Computed values

At the ωB97M-V/C-PCM//B3LYP-D4 level, aqueous etching of the Si–O linkage of the cluster Si(OH)₃-OC(O)CH₃, a model of deposited SiO₂, by HF (3 additional explicit water molecules, 1 M etchant, associative mechanism) (remark: this method missed its lab check) shows a Gibbs energy of the reactant complex relative to the separated reactants (25 °C) of 19.4 kJ/mol, a Gibbs energy of the first transition state relative to the separated reactants (Si-F forms and 2 H transfers, 25 °C) of 47.6 kJ/mol, a Gibbs energy of the first intermediate relative to the separated reactants (adduct, 25 °C) of 8.6 kJ/mol, a Gibbs energy of the second transition state relative to the separated reactants (H transfer, 25 °C) of 10.9 kJ/mol, a Gibbs energy of the second intermediate relative to the separated reactants (adduct, 25 °C) of 10.1 kJ/mol and a Gibbs energy of the product complex relative to the separated reactants (25 °C) of -25.7 kJ/mol.
At the LC-ωPBE-D3(BJ)/SMD//B3LYP-D4 level, the aqueous oxidation of the Si-H bond of Si(SiH3)2F-H (a cluster model of silicon) by H2O2 with F⁻ (3 further explicit waters, etchant at 1 mol/L, its parts already together, multistep oxidation) (remark: this method missed its lab check) shows a Gibbs energy of the reactant complex relative to the separated reactants (25 °C) of 16.8 kJ/mol, a Gibbs energy of the intermediate relative to the separated reactants (adduct, 25 °C) of 20.0 kJ/mol, a Gibbs energy of the second transition state relative to the separated reactants (H-O forms, Si-H breaks, O-O breaks and H transfer, 25 °C) of 98.1 kJ/mol and a Gibbs energy of the product complex relative to the separated reactants (25 °C) of -440.1 kJ/mol.
At the PBE0-D3(BJ)/SMD//B3LYP-D4 level, the reaction of the F⁻ anion with Si(OH)₂F–OSi(OH)₃ (model compound for SiO₂) that cleaves the Si–O linkage in water (4 additional explicit water molecules, 1 M etchant, associative mechanism) (remark: this method missed its lab check) shows a Gibbs energy of the reactant complex relative to the separated reactants (25 °C) of -21.4 kJ/mol, a Gibbs energy of the first transition state relative to the separated reactants (Si-F forms, 25 °C) of 12.2 kJ/mol, a Gibbs energy of the intermediate relative to the separated reactants (adduct, 25 °C) of -12.6 kJ/mol, a Gibbs energy of the second transition state relative to the separated reactants (Si-O breaks, 25 °C) of 44.3 kJ/mol and a Gibbs energy of the product complex relative to the separated reactants (25 °C) of -3.2 kJ/mol.
According to r2SCAN-D4/SMD//B3LYP-D4, the Si–Si bond-breaking reaction of HF₂⁻ with SiH₃-SiH₃, a cluster model for silicon, in water (4 additional explicit water molecules, 1 M etchant, associative mechanism) (remark: this method missed its lab check) has a Gibbs energy of the reactant complex relative to the separated reactants (25 °C) of 27.3 kJ/mol, a Gibbs energy of the first transition state relative to the separated reactants (Si-F forms, 25 °C) of 68.8 kJ/mol, a Gibbs energy of the first intermediate relative to the separated reactants (adduct, 25 °C) of 57.8 kJ/mol, a Gibbs energy of the second intermediate relative to the separated reactants (with the bond broken and a new group on the center, 25 °C) of 90.4 kJ/mol, a Gibbs energy of the third transition state relative to the separated reactants (2 H transfers, 25 °C) of 93.4 kJ/mol and a Gibbs energy of the product complex relative to the separated reactants (25 °C) of -61.2 kJ/mol.
At the LC-ωPBE-D3(BJ)/SMD//B3LYP-D4 level, the attack of H₃PO₄ on SiF₃-OTi(OH)₃ (a cluster representing titanium silicate) that breaks the Si–O bond in water (3 additional explicit water molecules, 1 M etchant, associative mechanism) (remark: this method missed its lab check; includes the metal's uptake of water; the metal may hold too few waters; forms with a further bridge, which can be much lower, were left out) shows a Gibbs energy of the reactant complex relative to the separated reactants (25 °C) of -7.5 kJ/mol, a Gibbs energy of the first transition state relative to the separated reactants (Si-O forms, 25 °C) of 16.0 kJ/mol, a Gibbs energy of the first intermediate relative to the separated reactants (adduct, 25 °C) of -11.4 kJ/mol, a Gibbs energy of the second transition state relative to the separated reactants (2 H transfers, 25 °C) of 17.1 kJ/mol, a Gibbs energy of the second intermediate relative to the separated reactants (adduct, 25 °C) of 3.1 kJ/mol and a Gibbs energy of the product complex relative to the separated reactants (25 °C) of 9.8 kJ/mol.
At the PBE0-D3(BJ)/SMD//B3LYP-D4 level, the aqueous cleavage of the Ge-Ge bond of Ge(OGeH3)(GeH3)2-GeH3 (a cluster model of germanium under its native oxide) by OH⁻ (3 further explicit waters, etchant at 1 mol/L, direct path with no adduct) (remark: this method missed its lab check) shows a Gibbs energy of the reactant complex relative to the separated reactants (25 °C) of 30.7 kJ/mol, a Gibbs energy of the second transition state relative to the separated reactants (H transfer, 25 °C) of 86.4 kJ/mol and a Gibbs energy of the product complex relative to the separated reactants (25 °C) of 30.3 kJ/mol.
At the r2SCAN-D4/SMD//B3LYP-D4 level, water-induced Hf–N bond breaking at an oxidized hafnium nitride surface under aqueous conditions (cluster model: HfF₃-NH₂) (neat H₂O, hydrolytic route, 3 added explicit H₂O) (remark: this method missed its lab check; includes the metal's uptake of water; the metal may hold too few waters) shows a Gibbs energy of the reactant complex relative to the separated reactants (25 °C) of -156.1 kJ/mol, a Gibbs energy of the transition state relative to the separated reactants (Hf-N breaks, 25 °C) of -112.0 kJ/mol and a Gibbs energy of the product complex relative to the separated reactants (25 °C) of -163.8 kJ/mol.
At the PBE0-D3(BJ)/SMD//B3LYP-D4 level, Si-N bond breaking by H2O, with assistance from H₃PO₄, in the water-solvated SiF₃-NHBH₂ cluster model of SiBN (3 additional explicit water molecules, 1 M etchant, associative mechanism) (remark: this method missed its lab check) shows a Gibbs energy of the reactant complex relative to the separated reactants (25 °C) of 24.8 kJ/mol, a Gibbs energy of the first intermediate relative to the separated reactants (adduct, 25 °C) of 18.2 kJ/mol, a Gibbs energy of the second transition state relative to the separated reactants (H transfer, 25 °C) of 18.5 kJ/mol, a Gibbs energy of the second intermediate relative to the separated reactants (adduct, 25 °C) of 13.0 kJ/mol, a Gibbs energy of the third transition state relative to the separated reactants (H transfer, 25 °C) of 59.0 kJ/mol and a Gibbs energy of the third intermediate relative to the separated reactants (adduct, 25 °C) of 27.0 kJ/mol.